DFT results

We ran LAK on r2SCAN geometries on an O atom (bonded to 1 In, 2 Ga and 1 Zn at 1.83 to 2.26 Å) in amorphous InGaZnO<sub>4</sub> (defect-free, quenched sample 7) (remark: such values missed their lab check; a learned potential made the glass) and found that its nuclear quadrupole coupling constant C_Q of ¹⁷O is -2.32 MHz.

We ran LAK on r2SCAN geometries on an O atom (bonded to 2 In and 1 Zn at 1.94 to 2.10 Å) in amorphous In-Zn-O with In:Zn = 1:2 (defect-free, quenched sample 2) (remark: such values missed their lab check; a learned potential made the glass) and found that its nuclear quadrupole coupling constant C_Q of ¹⁷O is -3.56 MHz.

We ran DFT (r2SCAN) on an O atom (bonded to 2 In, 1 Ga and 1 Zn; 3.92 Å from the defect) at interstitial H (charge -1; as a hydroxyl; nearest metals Zn at 2.4 Å, In at 2.6 Å, Zn at 2.6 Å, In at 2.7 Å and Zn at 2.9 Å) in amorphous In-Ga-Zn oxide (In:Ga:Zn = 5:1:3) (remark: such values missed their lab check; a learned potential made the glass; it may ionize in a larger cell; metals trap two of the electrons, and in HSE06 such forms are almost never as stable as charge +1; includes a lasting rearrangement of the glass) and found that its nuclear quadrupole coupling constant C_Q of ¹⁷O is -1.84 MHz and its EFG asymmetry parameter η is 0.52.

We ran DFT (r2SCAN) on an O atom (bonded to 2 In and 1 Zn; 2.88 Å from the defect) at interstitial H (charge -1; as a hydroxyl; nearest metals Ga at 2.4 Å, Zn at 2.5 Å, Ga at 2.8 Å, Ga at 2.9 Å and In at 3.0 Å) in amorphous In-Ga-Zn oxide (In:Ga:Zn = 4:2:3) (remark: such values missed their lab check; a learned potential made the glass; it may ionize in a larger cell; metals trap two of the electrons, and in HSE06 such forms are almost never as stable as charge +1; includes a lasting rearrangement of the glass) and found that its nuclear quadrupole coupling constant C_Q of ¹⁷O is 5.80 MHz and its EFG asymmetry parameter η is 0.78.

We ran DFT (r2SCAN) on an O atom (bonded to 1 In, 1 Ga and 1 Zn at 1.84 to 2.17 Å) in amorphous oxide with a metal composition of In:Ga:Zn = 2:1:2 (defect-free, quenched sample 1) (remark: such values missed their lab check; a learned potential made the glass) and found that its nuclear quadrupole coupling constant C_Q of ¹⁷O is 3.56 MHz and its EFG asymmetry parameter η is 0.42.

We ran LAK on r2SCAN geometries on an O atom (bonded to 1 In, 1 Ga and 1 Zn at 1.85 to 1.99 Å) in amorphous oxide with a metal composition of In:Ga:Zn = 1:1:4 (defect-free, quenched sample 3) (remark: such values missed their lab check; a learned potential made the glass) and found that its nuclear quadrupole coupling constant C_Q of ¹⁷O is 4.97 MHz.

When an O atom (bonded to 2 Ga and 1 Zn; 3.12 Å from the defect) at an O vacancy (charge 0; the missing O was bonded to 1 In, 1 Ga and 1 Zn; nearest metals Zn at 1.5 Å, Ga at 1.6 Å, In at 2.5 Å, Ga at 3.1 Å and Ga at 3.1 Å) in amorphous In-Ga-Zn oxide (In:Ga:Zn = 1:3:2) is calculated with LAK on r2SCAN geometries (remark: such values missed their lab check; a learned potential made the glass), the nuclear quadrupole coupling constant C_Q of ¹⁷O is 4.48 MHz.

When an O atom (bonded to 3 In and 1 Zn at 1.92 to 2.44 Å) in amorphous In-Ga-Zn oxide (In:Ga:Zn = 3:1:1) (defect-free, quenched sample 1) is calculated with LAK on r2SCAN geometries (remark: such values missed their lab check; a learned potential made the glass), the nuclear quadrupole coupling constant C_Q of ¹⁷O is 2.81 MHz.

We ran LAK on r2SCAN geometries on an O atom (bonded to 3 In and 1 Zn; to 3 In without the defect; 3.76 Å from the defect) at an O vacancy (charge +2; the missing O was bonded to 2 In and 1 Ga; nearest metals In at 2.3 Å, Ga at 2.4 Å, In at 2.4 Å, In at 2.7 Å and Ga at 3.5 Å) in amorphous oxide with a metal composition of In:Ga:Zn = 2:1:1 (remark: such values missed their lab check; a learned potential made the glass; includes a lasting rearrangement of the glass) and found that its nuclear quadrupole coupling constant C_Q of ¹⁷O is -0.92 MHz.

We ran DFT (r2SCAN) on an O atom (bonded to 1 Ga and 3 Zn; 3.51 Å from the defect) at an O vacancy holding one H (charge -1; as H on metal; the missing O was bonded to 3 Ga; nearest metals Ga at 1.8 Å, Ga at 2.0 Å, Ga at 2.3 Å, In at 2.8 Å and Ga at 2.9 Å) in amorphous oxide with a metal composition of In:Ga:Zn = 1:4:1 (remark: such values missed their lab check; a learned potential made the glass; metals trap two of the electrons, and in HSE06 such forms are almost never as stable as charge +1; includes a lasting rearrangement of the glass) and found that its nuclear quadrupole coupling constant C_Q of ¹⁷O is 3.49 MHz and its EFG asymmetry parameter η is 0.86.

We ran DFT (r2SCAN) on an O atom (bonded to 3 In and 1 Zn; 3.10 Å from the defect) at an O vacancy (charge +2; the missing O was bonded to 4 In; nearest metals In at 2.1 Å, In at 2.2 Å, In at 2.3 Å, In at 2.3 Å and In at 3.4 Å) in amorphous In-Zn-O with In:Zn = 5:1 (remark: such values missed their lab check; a learned potential made the glass; includes a lasting rearrangement of the glass) and found that its nuclear quadrupole coupling constant C_Q of ¹⁷O is 5.92 MHz and its EFG asymmetry parameter η is 0.19.

When an O atom (bonded to 4 In at 2.08 to 2.36 Å) in amorphous In2O3 (defect-free, quenched sample 2) is calculated with DFT (r2SCAN) (remark: such values missed their lab check; a learned potential made the glass), the nuclear quadrupole coupling constant C_Q of ¹⁷O is 2.50 MHz and the EFG asymmetry parameter η is 0.63.

We ran DFT (r2SCAN) on an O atom (bonded to 4 In; 2.67 Å from the defect) at an O vacancy (charge +2; the missing O was bonded to 2 In and 2 Zn; nearest metals Zn at 1.9 Å, In at 2.2 Å, In at 2.3 Å, Zn at 2.5 Å and In at 3.6 Å) in amorphous In-Ga-Zn oxide (In:Ga:Zn = 3:1:2) (remark: such values missed their lab check; a learned potential made the glass) and found that its nuclear quadrupole coupling constant C_Q of ¹⁷O is -2.32 MHz and its EFG asymmetry parameter η is 0.81.

We ran DFT (r2SCAN) on an O atom (bonded to 1 In, 1 Ga and 2 Zn; 3.53 Å from the defect) at interstitial H (charge +1; as a hydroxyl; nearest metals Zn at 2.5 Å, Zn at 2.6 Å, In at 2.8 Å, Zn at 2.8 Å and Zn at 2.9 Å) in amorphous oxide with a metal composition of In:Ga:Zn = 1:1:2 (remark: such values missed their lab check; a learned potential made the glass; the sign means little, as η is near 1) and found that its nuclear quadrupole coupling constant C_Q of ¹⁷O is -2.59 MHz and its EFG asymmetry parameter η is 0.94.

When an O atom (bonded to 2 In and 2 Ga; 2.47 Å from the defect) at interstitial H (charge -1; as H on metal; nearest metals Ga at 1.6 Å, Ga at 2.0 Å, Ga at 2.4 Å, In at 3.1 Å and Ga at 3.2 Å) in amorphous In-Ga-O with In:Ga = 1:5 is calculated with DFT (r2SCAN) (remark: such values missed their lab check; a learned potential made the glass; usually not the lowest form at this charge), the nuclear quadrupole coupling constant C_Q of ¹⁷O is -2.88 MHz and the EFG asymmetry parameter η is 0.71.

When an O atom (bonded to 3 Ga; 3.72 Å from the defect) at an O vacancy holding one H (charge +1; as H on metal; the missing O was bonded to 3 Ga; nearest metals Ga at 1.7 Å, Ga at 1.8 Å, Ga at 2.4 Å, Ga at 3.0 Å and Ga at 3.1 Å) in amorphous Ga2O3 is calculated with HSE06 on r2SCAN geometries (remark: such values missed their lab check; a learned potential made the glass; includes a lasting rearrangement of the glass), the nuclear quadrupole coupling constant C_Q of ¹⁷O is 5.29 MHz.

We ran r2SCAN with semicore states on an O atom (bonded to 2 In and 1 Ga at 1.85 to 2.34 Å) in amorphous In-Ga-Zn oxide (In:Ga:Zn = 2:1:3) (defect-free, quenched sample 1) (remark: such values missed their lab check; a learned potential made the glass) and found that its nuclear quadrupole coupling constant C_Q of ¹⁷O is -5.09 MHz.